[DFT-r2SCAN] silver mercury neptunium oxide (Ag₂HgNpO₆) (P1̄, #2): average volume of silver atoms by Bader partitioning = 18.2 Å³, average volume of mercury atoms by Bader partitioning = 24.0 Å³, average volume of neptunium atoms by Bader partitioning = 13.6 Å³, average volume of oxygen atoms by Bader partitioning = 13.8 Å³
[DFT-r2SCAN] La4CoRu3Si4 (P-4m2): minimum cobalt–silicon bond distance d_min = 2.40 Å, minimum ruthenium–silicon bond distance d_min = 2.40 Å, minimum lanthanum–cobalt bond distance d_min = 3.08 Å, minimum lanthanum–ruthenium bond distance d_min = 3.08 Å
[r²SCAN+U+rVV10] cesium dysprosium manganese bromide (CsDyMnBr₆) (P312, #149): minimum manganese–bromine bond distance d_min = 2.70 Å, minimum dysprosium–bromine bond distance d_min = 2.79 Å, minimum cesium–bromine bond distance d_min = 3.56 Å
[DFT-r2SCAN] SrPdSn2 (Cmcm): average QTAIM charge of Sr = 1.37 e, average QTAIM charge of Pd = -0.96 e, average QTAIM charge of Sn = -0.20 e
[DFT-r2SCAN] intermetallic PaPt₂Al (P6₃/mmc, #194): volume per atom = 18.9 Å^3/atom
[DFT-HSE06] barium palladium tin sulfide (BaPd₂SnS₄) (I4̄2m, #121): calculated E_gap with SO coupling = 0.00 eV
[DFT-r2SCAN] Na2CrPN4 (I-4): μ_0M_s = 0.12 T, electron spin polarisation at εF = 100 %
[DFT-r2SCAN] Ca₃Cu₂O₄Cl₂ (I4/mmm, #139): valence-band hole effective mass within the ab plane = 0.34 m0
[DFT-r2SCAN] Ca₁₀(AsO₄)₆Se (P3̄, #147): average volume of calcium atoms by Bader partitioning = 12.4 Å³, average volume of arsenic atoms by Bader partitioning = 7.5 Å³, average volume of oxygen atoms by Bader partitioning = 15.2 Å³, average volume of selenium atoms by Bader partitioning = 40.3 Å³
[DFT-r2SCAN] Ba2Rh4Sn3Bi (P-4m2): total ms (with SOC) = 0.31 μB per formula unit
[DFT-r2SCAN] intermetallic MgZn₆Ga₁₂ (R3̄, #148): zinc 3d occupation number per atom = 9.9, barycentre of the filled part of the Zn 3d band referenced to the Fermi energy = -7.80 eV, gallium 4s occupation number per atom = 1.3, barycentre of the filled part of the Ga 4s band referenced to the Fermi energy = -6.05 eV, gallium 4p occupation number per atom = 2.3, barycentre of the filled part of the Ga 4p band referenced to the Fermi energy = -3.79 eV
[DFT-r2SCAN] lithium lanthanum hafnium nitride (LiLaHf₂N₄) (Cmcm, #63): magnitude of CQ(La) = 41.4 MHz, frequency of the uppermost La NQR line = 8.24 MHz, hafnium electric field gradient (Vzz) = -9.57 ×10²¹ V/m², EFG asymmetry (Hf) = 0.86, magnitude of CQ(Hf) = 780 MHz, frequency of the uppermost Hf NQR line = 154 MHz
[r²SCAN shifted to the HSE06 gap] lithium ruthenium fluoride (LiRuF₆) (R3̄, #148): ordinary refractive index at 589 nm = 1.74, n (E ∥ c, λ = 589 nm) = 1.75
[DFT-r2SCAN] MoFeIr6 (P4/mmm): DOS at EF with SOC = 0.62 per eV per atom
[DFT-r2SCAN] intermetallic Ti₂Ni₂Pt (P4/mbm, #127): magnitude of CQ(Ni) = 31.9 MHz, frequency of the uppermost Ni NQR line = 16.0 MHz
[r²SCAN+U+rVV10] caledonite Pb₅Cu₂(CO₃)(SO₄)₃(OH)₆: calculated energy band gap = 2.73 eV